Crystal  Space group  Case  Method  Remark  Result
As2O6Se  No. 68  -  HSE  -  computed band gap 2.60 eV
BrCa3Cl2Sb  No. 123  -  revTPSS  -  CBM effective mass 0.40 mₑ
AgAl2CuTe4  No. 39  -  PET-MAD-S 1.6 (machine-learned potential)  -  ΔEf -0.40 eV atom⁻¹
OPt2Se  No. 123  -  r²SCAN  -  V/N 15.3 Å³/atom
B2Fe2N3Y3  No. 139  (101)-layered antiferromagnetic order  optB86b-vdW  -  net magnetization 0.00 μB per atom
N  No. 2  under uniaxial strain of -0.75% in the [010] direction  GAM  -  CBM effective mass 1.35 mₑ
HfCo7  P-6m2  -  MACE-MPA-0 (machine-learned potential)  -  ΔEf -0.03 eV atom⁻¹
CdP2  Pna21  -1% biaxial strain in the (100) plane  MVS  -  hole effective mass (harmonic mean over directions) 0.580 mₑ
TlZr5  No. 189  -  r²SCAN  -  electronic density of states near the Fermi level (within about 0.2 eV) 0.781 states/eV per atom; ΔE (vs. Cmmm phase) 42.72 meV atom⁻¹
Bi4HfPt4Zr2  No. 121  -  WC  doubtful: it includes the strain energy of another functional's geometry  ΔEf -0.67 eV atom⁻¹
CuGaHf  No. 62  -  GGA-PBEsol  -  reflectivity at 589 nm 43.51 %; refractive index at a wavelength of 589 nm 2.942; optical constant k at λ = 589 nm 2.300; refractive index at a wavelength of 193 nm 1.670; optical constant k at λ = 193 nm 2.581
Co3Ge4Ni5  No. 156  -  BEEF-vdW  doubtful: it includes the strain energy of another functional's geometry  ΔEf -0.17 eV atom⁻¹
Ge3PdRu5  No. 38  -  HSE  -  ΔEf -0.13 eV atom⁻¹
Ca5MgIr2O12  P1  -  GGA-PBEsol  -  maximum site-projected spin moment 1.157 Bohr magnetons
ordered WS0.5Se1.5  No. 25  -  HSE  -  computed Eg (direct) 1.465 eV
ordered Hf0.5Ti0.5S2  No. 82  -  PET-MAD-S 1.6+D3(BJ) (machine-learned potential)  -  c44 12.75 GPa; Poisson's ratio (Voigt–Reuss–Hill average) 0.276; speed of sound (longitudinal, polycrystalline) 2.679 km s⁻¹; aggregate shear-wave velocity VS 1.490 km s⁻¹; elastic Debye temperature θD 166.3 K